Crystal	Space group	Case	Method	Remark	Result
ordered Ba₀.₅Sr₀.₅Se₀.₇₅Te₀.₂₅	I4/mmm	at p = 8 GPa	HSE06	-	lattice constant a 6.282 Å; lattice constant c 12.44 Å; density 5.508 g/cm³; mean distance to the nearest neighbour 3.077 Å; shortest distance from Ba to its first shell of neighbours 3.111 Å; longest distance from Ba to its first shell of neighbours 3.141 Å
NaAcFeH6	P3m1	-	GGA-PBEsol	doubtful	static permittivity 16